Simulation summary

[ωB97M-V//ωB97X-D3(BJ)] gas-phase dissociation Si(NMe2)3(OH) → Si(NMe2)3 + OH (remark: not checked against measurements): bond dissociation energy at 0 K = 5.79 eV
[PBEsol] isolated Ru_ad on Mo(110) (biaxial tension, ε = 1.5%) (remark: the same calculation in r2SCAN+rVV10 missed its lab check on metal adatoms): adsorption energy from the free atom (negative if bound) = -7.240 eV
[r²SCAN-D4//PBE0-D3(BJ)] gas-phase reaction Ga(iBu)Cl2 → GaHCl2 + Me2C=CH2 (remark: not checked against measurements): reaction enthalpy at 298 K = 109.5 kJ/mol
[LAK on r²SCAN geometries] amorphous phase of In-Ga-Zn-O with 1:2:1 cation stoichiometry, O atom (bonded to 2 In, 1 Ga and 1 Zn at 1.95 to 2.27 Å), pristine, quenched model 2 (remark: such values missed their lab check; a learned potential made the glass; the sign means little, as η is near 1): quadrupole coupling C_Q of ¹⁷O = 1.89 MHz
[DLPNO-CCSD(T)/CBS//B3LYP-D4 plus ωB97M-V/SMD solvation] silicon nitride wet-etch step in which aqueous H3O⁺ breaks the Si-N bond of the model cluster Si(OH)3-NHSiH3 by acid hydrolysis, 3 additional explicit water molecules, 1 M etchant, associative mechanism (remark: this method missed its lab check; ωB97M-V's Si-N barriers are far below those from measured etch rates): Gibbs energy barrier at 25 °C (largest rise from the reactants or any minimum reached first) = 48.2 kJ/mol, log10 of the Eyring rate per bond in s⁻¹ (25 °C, 1 mol/L of etchant) = 4.3
[r²SCAN+rVV10] clean anatase TiO2(001), etch step *Ti + *OH + HF(g) → *Ti-F + H2O(g) (HF turning OH into H2O; once the site has reacted with 1 HF), A = 1.28 nm² per surface cell: Ti-F distance in the product between the atoms that were meant to bond = 4.09 Å
[HSE06-D3(BJ)//r²SCAN+rVV10] a-SiO2, surface OH number density = 4.1 per nm², etch step (*O)2SiF2 + HF(g) + H2O(g) → (*O)SiF3 + *OH + H2O(g) (HF breaking the Si-O back bond, with H2O as the proton's relay; once the site has reacted with 1 HF), site with one Si atom initially bonded to two F (1.57, 1.58 Å) and two O (1.59, 1.61 Å), 1.45 nm² surface cell (remark: r2SCAN+rVV10 missed its lab check on barriers; one patch of a glass that a learned potential made; one site of one small amorphous model; the surface is metastable, as it has a lower form): activation barrier (from the adsorbed state) = 0.61 eV, transition-state energy (relative to the separated reactants) = -0.74 eV, reverse barrier (from the adsorbed products) = 0.31 eV, overall barrier (largest rise from any state to a later one, desorption included) = 0.79 eV
[RPBE on rescaled rev-vdW-DF2 geometries] Sc in place of one Si atom in the top plane of the Si-terminated CoSi2(111) surface (remark: the same calculation in rev-vdW-DF2 missed its lab check on pure metals; the thin clean slab is slightly more stable with its upper planes slid): substitution energy (Sc taken from solid Sc, Si returned to solid Si) = -0.36 eV, segregation energy (from the like site 6.1 Å deep, negative if this site is favored) = -0.78 eV
[r²SCAN on r²SCAN+rVV10 geometries] bare GaAs(110), surface Ga atom (bonded to 3 As, and to Cl and Hf of the adsorbate; 0.6 Å below the adsorbate-free surface's top heavy atom) beside intact adsorbed HfCl4, coverage 0.74 per nm²: Bader charge of Ga (ground state) = 0.76 e, Bader charge of Ga (with the core hole, counting its charge) = 0.71 e
[r²SCAN+rVV10] clean Si(001)-2×1, gain peak (mostly the antisymmetric Si-H stretch of SiH3 bonded to Si) in the infrared difference spectrum (after less before, reacting groups only, field normal to the surface, 20 cm-1 line width) of the step SiH4(g) → SiH3* + H* (at the two atoms of one dimer (bare Si and bare Si)), 2.4 nm² cell (remark: the product may have lower forms): harmonic wavenumber = 2219 cm-1
[HSE06 ΔSCF on r²SCAN geometries] baddeleyite-type HfO2, fluorine-for-oxygen substitution complexed with a sulfur-for-oxygen substitution, charge +1, on the O site with 3 Hf at 2.04 to 2.14 Å, atom: S with 5 Hf at 2.38 to 3.20 Å, 1 F at 2.65 Å and 7 O at 2.72 to 3.02 Å, part of the defect (remark: such values missed their lab check, which had only other elements): core-level S 2p binding-energy shift (relative to S on O's site at charge 0) = 0.35 eV
[detailed balance with unit sticking on rev-vdW-DF2] CH3F* on Si-terminated TiSi2(021) (C49 phase, cell with a < c < b) (remark: this method missed its lab check on binding energies): log10 of the desorption rate constant in s⁻¹ (200 °C) = 12.3, log10 of the desorption rate constant in s⁻¹ (300 °C) = 12.5, log10 of the desorption rate constant in s⁻¹ (400 °C) = 12.6
[a collision-limit estimate on PBE0-D3(BJ)] gas-phase reaction Mo(iBu)Cl5 → MoCl5 + iBu (remark: not checked against measurements; at the collision or kT/h limit): log10 of an upper bound on the high-pressure rate constant in s⁻¹ (200 °C) = 13.0, log10 of an upper bound on the high-pressure rate constant in s⁻¹ (300 °C) = 13.1
[a collision-limit estimate on ωB97M-V//PBE0-D3(BJ)] the gas-phase reaction CaBr2 → CaBr + Br (remark: not checked against measurements): log10 of an upper bound on the high-pressure rate constant in s⁻¹ (200 °C) = -30.7, log10 of an upper bound on the high-pressure rate constant in s⁻¹ (300 °C) = -22.5, log10 of an upper bound on the high-pressure rate constant in s⁻¹ (400 °C) = -16.7
[HSE06] β-SiC, chlorine-for-carbon substitution, lowest-energy configuration for each charge state (remark: not checked against measurements): relaxation volume (charge +1, Fermi level at the valence band top) = 10.8 Å³, relaxation volume (charge +1, Fermi level at the conduction band bottom) = 10.4 Å³, slope of the formation energy with tensile biaxial strain in the (001) plane (charge +1, Fermi level at the valence band top) = -207 meV/%, slope of the formation energy with tensile strain under uniaxial stress along [110] (charge +1, Fermi level at the valence band top) = -109 meV/%
[r²SCAN on r²SCAN+rVV10 geometries] Si40O40N18C10H14 model of amorphous SiOCN with 11 at.% hydrogen, one He atom, lowest-energy site in one cell, centered 3.01 Å from the nearest atom of the pristine glass, shortest contact He–H 3.01 Å (remark: not checked against measurements; the glass is a bond-switching model): solution energy (from the free gas, negative if bound) = -0.01 eV
[r²SCAN on HSE06 geometries] zinc-blende SiGe, carbon interstitial defect, an ordered alloy, charge +1, spin 1/2, about C2v symmetry, nucleus: Ge with 1 C at 1.88 Å and 2 Si at 2.33 Å, 1.88 Å from the atom with the most spin (remark: sensitive to the k-mesh): net spin on the atom (in its Voronoi cell) = -0.003 electrons
[PBEsol ΔSCF on r²SCAN+rVV10 geometries] non-crystalline InGaZnO4 carrying 6.9 OH per nm² of surface, Cl atom (bonded to In, and to In of the surface) of intact adsorbed InCl3, adsorbed at a surface density of 0.86 × 10¹⁴ per cm² (remark: its lab check passed, but had no case like this; one small patch, and a learned potential made the glass; the surface is metastable, as it has a lower form; partly dissociated, with a bond stretched by over 18%; a bond of the surface opens): core-level Cl 2p3/2 binding energy (from the vacuum level of the adsorbate-free surface, calibrated to one measured line) = 203.57 eV
[r2SCAN] B-Nb2O5 in C2/c, no. 15, germanium-for-niobium substitution: unpaired electrons (charge +1) = 0.0, unpaired electrons (charge 0) = 1, unpaired electrons (charge -1) = 0.0, local moment on the Ge atom (charge 0, in its PAW sphere) = -0.01 μB
[HSE06 (relaxed in HSE06)] Cl on O's site in amorphous In-Zn oxide (In:Zn = 2:1), at an O site originally bonded to In at 2.05 Å, In at 2.10 Å, In at 2.20 Å, In at 2.34 Å (remark: a learned potential made the glass; not checked against measurements; one site in one model; includes a lasting rearrangement of the glass): reaction energy of filling the O vacancy (negative if favourable) (from ½Cl2, charge 0 when empty and +1 when filled, Fermi level at the conduction band minimum) = -2.00 eV, reaction energy of filling the O vacancy (negative if favourable) (from ½Cl2, charge +2 when empty and +1 when filled, Fermi level at the conduction band minimum) = -0.44 eV
[rev-vdW-DF2] solid Co(C9H15O2)3 (C9H15O2 has SMILES CCCCC(C(C)=O)=C(C)[O-]), molecular solid crystallizing in P-1, primitive cell containing 2 formula units (remark: this method missed its lab check on differences between like compounds; this functional's sublimation energies depend on the pseudopotentials): static sublimation energy (no vibrations) = 204.9 kJ/mol, sublimation enthalpy at 298 K = 200.4 kJ/mol, energy to separate the crystal into unrelaxed molecules = 221.3 kJ/mol, energy change of a free molecule on relaxing from its shape in the crystal = -16.4 kJ/mol
[r²SCAN + T-matrix and Boltzmann transport] zinc-blende GaP, boron-for-phosphorus substitution, -2 charge state, 1 × 10²⁰ defects per cm³, at 300 K within the relaxation time approximation, excluding scattering by free carriers (remark: this method missed its lab check on dopants that give free carriers; the defect's scattering is probably a little low): phonon frequency (below which 50% of the heat is carried) = 1.9 THz, phonon mean free path (below which 50% of the heat is carried) = 820 nm
[HSE06 on r²SCAN geometries] a-GaZnO (Ga:Zn = 2:1), O atom (bonded to 2 Ga and 1 Zn; 3.26 Å from the defect) at interstitial H (charge -1; as a hydroxyl; nearest metals Zn at 2.4 Å, Zn at 2.5 Å, Zn at 2.6 Å, Zn at 2.8 Å and Ga at 2.8 Å) (remark: such values missed their lab check; a learned potential made the glass; metals trap two of the electrons, and in HSE06 such forms are almost never as stable as charge +1; includes a lasting rearrangement of the glass): quadrupole coupling C_Q of ¹⁷O = 5.98 MHz
[ωB97M-V/SMD//B3LYP-D4] wet-etch reaction in which liquid water breaks the Si-Si bond of silicon modeled as a Si(OH)3-SiH3 cluster, alternative associative route rather than the lowest found, in neat water with 6 additional explicit waters (remark: this method missed its lab check): Gibbs energy barrier at 25 °C (largest rise from the reactants or any minimum reached first) = 91.3 kJ/mol
[r²SCAN+rVV10 on rescaled rev-vdW-DF2 geometries] Ti substituting for one Si atom at a depth of 4.2 Å in Si-terminated RhSi(011) (MnP structure), shortest axis b, longest axis c (remark: the same calculation in rev-vdW-DF2 missed its lab check on pure metals): substitution energy (Ti taken from solid Ti, Si returned to solid Si) = 1.13 eV
[HSE06 ΔSCF on r²SCAN geometries] amorphous phase of In-Ga-Zn-O with 1:4:1 cation stoichiometry, O atom (neighbours Ga at 1.86 Å (which has 4 O), In at 2.06 Å (5 O), In at 2.15 Å (5 O)), pristine, quenched model 1 (remark: not checked against measurements; a learned potential made the glass): core-level O 1s binding-energy shift (relative to its element's mean in the defect-free film) = -0.02 eV
[r²SCAN+rVV10 on rescaled rev-vdW-DF2 geometries] Ag in place of one Rh atom 2.3 Å below the Al/Rh-terminated RhAl(110) surface (remark: the same calculation in rev-vdW-DF2 missed its lab check on pure metals): substitution energy (Ag taken from solid Ag, Rh returned to solid Rh) = 2.18 eV, segregation energy (from the like site 4.3 Å deep, negative if this site is favored) = -0.55 eV
[r2SCAN] NiSi in Pnma, no. 62, decohesion between adjacent (001) planes, MnP prototype, lattice parameters b < a < c, cut across a 0.93 Å interplanar gap, each side ending in Si: rigid separation energy (at a rigid opening of 1.4 Å) = 3.271 J/m², rigid separation energy (at a rigid opening of 1.9 Å) = 3.874 J/m², rigid separation energy (at a rigid opening of 2.6 Å) = 4.186 J/m², rigid separation energy (at a rigid opening of 3.6 Å) = 4.332 J/m², rigid separation energy (rigidly separated, far apart) = 4.390 J/m²
[HSE06-D3(BJ)//r²SCAN+rVV10] clean GaSb (110) facet, reaction Te (adatom) + Sb (top layer) → Te (top layer) + Sb (adatom) (an adatom's exchange into the top layer), lateral cell area of 1.58 nm² (remark: not checked against measurements; a spin crossing wasn't calculated; a structure isn't fully relaxed; its electronic state is in doubt): activation barrier (from an intermediate) = 0.90 eV, reverse barrier (from an intermediate) = 0.94 eV
[rev-vdW-DF2 on r²SCAN+rVV10 geometries] 1T-HfSe2 monolayer, free-standing, with adjacent upper-face and lower-face Se vacancies at minimum separation and one K atom (remark: the same calculation in r2SCAN+rVV10 missed its lab check; the empty opening is metastable): binding energy (at its deepest site, against the free atom, positive if bound) = 2.22 eV, energy relative to the free atom (at the transition state for passing through) = -0.12 eV, energy relative to an adatom on the pristine sheet (at its deepest site) = 0.28 eV, energy relative to an adatom on the pristine sheet (at the transition state for passing through) = 2.37 eV
[PBEsol on r²SCAN geometries] monoclinic HfO2(010) between TiN(001) electrodes with 7.5 more O per nm², La on Hf's site (3.0 Å into the monoclinic HfO2(010) from the electrode's outer plane; nearest its centre are La at 0.0 Å, O at 2.3 Å and O at 2.3 Å) in a stack (remark: atoms' shifts narrowly missed their lab check; one small model of the interface; includes a wider rearrangement of the stack): initial-state O 1s binding-energy shift caused by the defect (mean over 2 atoms 2.6 Å from the defect's centre, the higher in value of 2 sorts there) = -0.08 eV, initial-state O 1s binding-energy shift caused by the defect (one atom 3.2 Å from the defect's centre) = -0.25 eV, initial-state Ti 2p binding-energy shift caused by the defect (one atom 3.3 Å from the defect's centre) = -0.76 eV, initial-state Ti 2p binding-energy shift caused by the defect (one atom 3.4 Å from the defect's centre) = -0.34 eV, initial-state Hf 4f binding-energy shift caused by the defect (one atom 3.4 Å from the defect's centre) = -0.74 eV, initial-state Ti 2p binding-energy shift caused by the defect (one atom 3.5 Å from the defect's centre) = -0.52 eV
[r²SCAN+rVV10] unsupported 5-cation-layer Hf0.5Zr0.5O2 (-111) slab cleaved from the monoclinic P21/c phase, alternating planes of hafnium and zirconium, uptake of 4 HF per 44 Å² cell on each face (remark: not checked against measurements; sensitive to the arrangement of H): mean cation Bader charge in cation layer 1 (counted from the face with the higher vacuum level) = 2.71 e, mean cation Bader charge in cation layer 2 (counted from the face with the higher vacuum level) = 2.66 e, mean cation Bader charge in cation layer 3 (counted from the face with the higher vacuum level) = 2.66 e, mean cation Bader charge in cation layer 4 (counted from the face with the higher vacuum level) = 2.66 e, mean cation Bader charge in cation layer 5 (counted from the face with the higher vacuum level) = 2.71 e